Simulation summary

With optB88-vdW on rev-vdW-DF2 geometries, we obtain for an ordered monolayer of the thiol C11H22S (R-SH → RS* + ½ H2, R = undec-10-enyl) on clean Ni(111) single-crystal surface (packing density 5.5 molecules/nm², 2 per supercell) (remark: not checked against measurements; noisy by about 0.05 eV) a substrate work function before coating of 5.39 eV.

Calculations on the reactant complex of the gas-phase abstraction Ru(CH2CHCHCH2)(PhEt) + O → Ru(cyclo[C(CHCH3)CHCHCHCHCH])(CH2CHCHCH2) + OH (triplet; PhEt: ethylbenzene) with ωB97M-V//ωB97X-D3(BJ) (remark: not checked against measurements) yield a H_rel (298 K, separated reactants as zero) of -194.9 kJ mol⁻¹.

Calculations on Zn_2 cluster on monolayer MoTe2 (no chemical reaction with the support) with HSE06+D3(BJ)//r2SCAN+rVV10 (remark: the same calculation in r2SCAN+rVV10 missed its lab check) yield a heaped or upright minus flat-lying energy difference of 0.29 eV.

Calculations on Au diffusing by the vacancy mechanism in cubic TiRu in Pm-3m (Ru sublattice, paired with V_Ru, rich limits at the elemental references or the onset of spontaneous vacancy formation, other compounds not considered) with r²SCAN (remark: this method missed its lab check; an upper bound; diffusion in real samples may be far faster) yield a Q with thermal equilibrium vacancies (Ru-rich limit) of 6.71 eV and a Q with thermal equilibrium vacancies (Ti-rich limit) of 5.01 eV.

With RPBE//rev-vdW-DF2, we obtain for the reaction Co(CO)3(NO)* → Co(CO)2(NO)* + CO* on Al/Co-terminated CoAl(110) precovered with 2.2 CH3CH(CH2)CH3 per nm² (0.91 nm² cell) (remark: an adsorbed state may be short-lived; it may split as it lands; the saddle is mainly another motion than the bond's breaking; the top lies below the separated reactants or products) a transition-state energy relative to the adsorbed reactant of -0.02 eV.

With r2SCAN-D4/SMD//B3LYP-D4, we obtain for acidic Si–O hydrolysis (cluster: Si(OH)3-OSi(OH)3, model for: SiO2, etchant: aq. H3O⁺) (extra explicit waters: 6, etchant: 1 M, mechanism: associative) (remark: this method missed its lab check; the change with temperature is unreliable; a lower path may exist; probably too high, as the hydronium must stay beside the bond) a base-10 logarithm of the per-bond Eyring rate in s⁻¹ at 80 °C and an etchant concentration of 1 mol L⁻¹ of 0.9 and a base-10 logarithm of the per-bond Eyring rate in s⁻¹ at 160 °C and an etchant concentration of 1 mol L⁻¹ of 1.2.

Calculations on the gas-phase abstraction pathway from B(CH3)3 + CH3 to B(CH2)(CH3)2 + CH4 with ωB97M-V//ωB97X-D3(BJ) yield an enthalpy of reaction at 298 K of -38.0 kJ mol⁻¹, a Gibbs free energy of the products relative to the reactants at 100 °C and 1 bar of -37.9 kJ mol⁻¹, a Gibbs free energy of the products relative to the reactants at 200 °C and 1 bar of -38.2 kJ mol⁻¹, a Gibbs free energy of the products relative to the reactants at 300 °C and 1 bar of -38.5 kJ mol⁻¹ and a Gibbs free energy of the products relative to the reactants at 400 °C and 1 bar of -38.7 kJ mol⁻¹.

Calculations on a W atom (in Cl4W; bonded to 4 Cl, and to N and Ti of the surface) of reacted WCl6 (split into Cl4W (on N and Ti) and 2 × Cl (on Ti)) on bare TiN(100) (coverage 0.86 per nm²) with PBEsol ΔSCF on r2SCAN+rVV10 geometries (remark: its lab check passed, but had no case like this; its calibration, in a metal, may not carry over; other products may be lower; less sure for a transition metal in a compound) yield an E_B(W 4f7/2) (E_F = 0, calibrated to one experimental line) of 31.89 eV.

Calculations on an O atom (bonded to 2 In and 1 Ga; 3.28 Å from the defect) at interstitial H (charge -1; as a hydroxyl; nearest metals Ga at 2.3 Å, Ga at 2.3 Å, Ga at 2.7 Å, In at 2.8 Å and In at 2.9 Å) in a-InGaZnO (In:Ga:Zn = 2:3:1) with r²SCAN (remark: such values missed their lab check; a learned potential made the glass; metals trap two of the electrons, and in HSE06 such forms are almost never as stable as charge +1) yield a ¹⁷O quadrupole coupling C_Q (eQV_zz/h) of 5.35 MHz and an EFG asymmetry parameter η of 0.62.

With HSE06, we obtain for K_{Al} in wurtzite AlN (total magnetization (μB): 0 for q = +2, 1 for q = +1) (remark: the spin is unsure; may be a broken-symmetry spin state) an ε(2+/1+) − E_v of 0.62 eV and an E_c − ε(2+/1+) of 4.97 eV.

Calculations on interstitial Si in α-Ga2O3 in R-3c (charge +4, no free-carrier scattering, 1e20 defects/cm³) with HSE06 (partly with r2SCAN force constants) + T-matrix and Boltzmann transport (remark: the same calculation in r2SCAN missed its lab check on dopants that give free carriers; the defect's scattering is probably a little low) yield an avg. phonon-defect relaxation rate 1/τ_def (f = 1.5 THz) of 16 ns⁻¹, an avg. phonon-defect relaxation rate 1/τ_def (f = 2 THz) of 54 ns⁻¹, an avg. phonon-defect relaxation rate 1/τ_def (f = 3 THz) of 330 ns⁻¹, an avg. phonon-defect relaxation rate 1/τ_def (f = 4 THz) of 200 ns⁻¹, an avg. phonon-defect relaxation rate 1/τ_def (f = 6 THz) of 200 ns⁻¹ and an avg. phonon-defect relaxation rate 1/τ_def (f = 8 THz) of 260 ns⁻¹.

With HSE06 ΔSCF on r2SCAN+rVV10 geometries, we obtain for a surface O atom (bonded to H and Zn, and to Hf of the adsorbate; accepting an H bond from O; 0.1 Å above the adsorbate-free surface's top heavy atom) beside the adsorbed product of the step O-H* + Hf(NMe2)4 → O-Hf(NMe2)3* + HNMe2 on hydroxylated wurtzite ZnO(10-10), with 3.0 terminal OH, 3.0 bridging OH and 3.0 H2O per nm² (coverage 0.75 per nm²) (remark: its lab check passed, but had no case like this; the product may have lower forms) an O 1s binding energy (referenced to the vacuum level of the adsorbate-free surface, calibrated to one measured line) of 536.70 eV and an oxygen 1s core-electron binding energy shift (ΔCEBE) from the same level in the substrate of 1.75 eV.

With r2SCAN+rVV10, we obtain for a 6-layer stack of BN in Ab Ca Ab Bc Ab Bc stacking (stacking sequence read from the bottom up, capital letters denote anions) (remark: not checked against measurements) an interlayer adhesion energy per interface of 21.72 meV Å⁻².

With LAK on r2SCAN geometries, we obtain for an O atom (bonded to 3 Ga at 1.84 to 1.91 Å) in amorphous gallium-zinc oxide (5:1 Ga:Zn) (quenched sample no. 8, free of defects) (remark: such values missed their lab check; a learned potential made the glass) a ¹⁷O quadrupole coupling C_Q (eQV_zz/h) of 3.86 MHz.

Calculations on the reaction Ru(Me-amd)2(CO)2* → Ru(Me-amd)2(CO)* + CO* on Ru(0001) precovered with 5.7 CO per nm² (1.59 nm² cell, Me-amd: N,N'-dimethylacetamidinate) with harmonic transition-state theory on r2SCAN+rVV10//rev-vdW-DF2 (remark: the same calculation in rev-vdW-DF2 missed its lab check on clean surfaces' barriers; may be too fast, as any rise to the separated fragments isn't counted) yield a log10 of the forward rate coefficient in s⁻¹ at 200 °C of 9.5, a log10 of the forward rate coefficient in s⁻¹ at 300 °C of 10.2, a log10 of the forward rate coefficient in s⁻¹ at 400 °C of 10.8 and a log10(s_r) at 300 °C, with s_r the reactive sticking coefficient without blocking by the layer of 0.0.

With HSE06 ΔSCF on r2SCAN geometries, we obtain for the nearest metal to an H on metal at an O vacancy holding one H (charge -1; with two electrons trapped on metals) in amorphous InGaZnO4 of low density (5.24 g/cm³) (remark: not checked against measurements; a learned potential made the glass; without the cell's charged background, about 0.2 eV higher per unit of positive charge; some sites may ionize in a larger cell; most sites are probably less stable than at charge +1) a Zn 2p core-level shift (CLS) averaged over 12 Zn sites and referenced to the mean Zn binding energy in the defect-free film of -0.11 eV, a lowest Zn 2p chemical shift from the mean zinc binding energy in the defect-free film (12 sites where the atom is zinc) of -0.63 eV, a Zn 2p core-level binding energy shift relative to the Zn average in the defect-free film (maximum over 12 sites where the atom is Zn) of 0.55 eV, a Zn 2p core-level binding energy shift relative to the Zn average in the defect-free film, averaged over the 3 sites bonded to 2 O and 1 H of 0.08 eV and a Zn 2p core-level binding energy shift relative to the Zn average in the defect-free film, averaged over the 9 sites bonded to 3 O and 1 H of -0.17 eV.